Calculated properties

compound & space group & system & theory & remark & result \\
\hline
reaction IrCp(CO)2* → Ir(cyclo[CCHCHCHCH])(CO)2* + H* on Ir(100) & - & - & optB88-vdW//rev-vdW-DF2 & the same calculation in rev-vdW-DF2 missed its lab check; an adsorbate's ring lies on the surface, and has nearly left its metal; it probably has a faster way to split & energy barrier for the surface reaction from the adsorbed initial state 0.77 eV \\
pristine β-Ga2O3(010) & - & ligand transfer O* + TiF4 → O-TiF3* + F*, which hands F to a top Ga atom (originally bonded to 3 O), 1.37 nm² cell & r2SCAN+rVV10 & the saddle may be that of another motion; the surface is metastable, as it has a lower form & r(F-Ga) at the TS, bond formed 1.79 Å; r(Ti-O) at the TS, bond formed 1.84 Å; titanium-fluorine distance in the transition-state geometry, for the bond that breaks 2.59 Å; lower bound on the magnitude of the transition-state imaginary frequency 73 cm⁻¹ \\
diamond cubic Si & Fd-3m & Au on Si's site next to interstitial Fe, charge 0, spin 3/2, about Cs symmetry, nucleus: Si with 4 Si at 2.34 to 2.41 Å and 1 Fe at 2.40 Å, 2.4 Å from the atom with the most spin, mean of 2 alike & DD-PBE0 on HSE06 geometries & the isotropic part lacks core polarization & A_iso(²⁹Si) 2.25 MHz; silicon-29 dipolar hyperfine coupling constant (A∥ − A_iso)/2 1.97 MHz \\
a-GaZnO (Ga:Zn = 2:1) & - & O atom (bonded to 2 Ga and 2 Zn at 1.93 to 2.08 Å), defect-free, quenched sample 8 & r2SCAN with semicore states & such values missed their lab check; a learned potential made the glass & NQCC C_Q for ¹⁷O 2.53 MHz \\